DFT results

Calculations on half-Heusler lithium zinc nitride with r2SCAN meta-GGA yield an electron density-of-states effective mass of 0.15 m0, a Nc at 300 K of 1.4e+18 cm^-3, an effective mass of a hole (m*h) of 0.87 m0, a valence band DOS mass of 2.6 m0, an effective density of states for holes at T = 300 K of 1.1e+20 cm^-3 and a valence-band separation Ev1 − Ev2 of 0.00 eV.

Calculations on tetragonal Ge1 Ho1 Ti1 in P4/nmm with r2SCAN meta-GGA yield a Re(ε) at 633 nm of 11 and an imaginary permittivity ε″ at 633 nm of 18.

Calculations on orthorhombic lanthanum titanium trioxide with r²SCAN+U shifted to the HSE06 gap yield a na(589 nm) of 2.87, a b-axis refractive index at 589 nm of 2.45 and a refractive index n in the crystallographic c direction at λ = 589 nm of 2.76.

With r²SCAN+rVV10, we obtain for monoclinic C9H5N2NiS2 in C2/c a 1s orbital population per H atom (occupied states) of 0.6, a hydrogen 1s band centre (filled states only, valence band top at zero) of -7.21 eV, a 3p orbital population per S atom (occupied states) of 4.2 and a sulfur 3p band centre (filled states only, valence band top at zero) of -3.48 eV.

With r2SCAN meta-GGA, we obtain for PdAu2Sn3 in R-3c a DOS at the Fermi level of 0.33 per eV per atom.

With r2SCAN meta-GGA, we obtain for monoclinic Ag1 F5 K2 in C2/c a ΔHf of -2.16 eV atom⁻¹.

Calculations on YFe4Zn8 in I4/mmm with r2SCAN meta-GGA yield a ΔHf of -0.09 eV atom⁻¹.

With r2SCAN meta-GGA, we obtain for BaCa5Mg6 in Cmmm an interband part of Im ε(ω) at a photon energy of 0.5 eV of 56, an interband part of Im ε(ω) at a photon energy of 0.75 eV of 19, an interband part of Im ε(ω) at a photon energy of 1 eV of 15, an interband part of Im ε(ω) at a photon energy of 1.25 eV of 11, an interband part of Im ε(ω) at a photon energy of 1.5 eV of 9.1 and an interband part of Im ε(ω) at a photon energy of 2 eV of 10.

Calculations on tetragonal Ag1 F6 La1 Zn1 in P42nm with HSE06 hybrid DFT yield a calculated energy band gap of 4.65 eV.

With r2SCAN meta-GGA, we obtain for orthorhombic F5 Li7 O1 in Cmcm a V/N of 8.1 A^3/atom.

Calculations on monoclinic Hg1 Rb1 Sb1 Se3 in P21/c with r²SCAN+rVV10 yield an average QTAIM atomic volume of Rb of 28.4 Å³, an average QTAIM atomic volume of Hg of 25.1 Å³, an average QTAIM atomic volume of Sb of 24.7 Å³ and an average QTAIM atomic volume of Se of 35.6 Å³.

With r2SCAN meta-GGA, we obtain for orthorhombic Co2 Y2 Zr1 in Immm a DOS at the Fermi level of 0.84 per eV per atom.